Simulation summary

Calculations on Zr2Ca3O7 (Cmcm, #63) with PBE0 yield an average volume per atom of 14 Å³/atom.
With r2SCAN+rVV10, we obtain for HfZnAl2 (P4/mmm) an average volume per atom of 16 Å³/atom.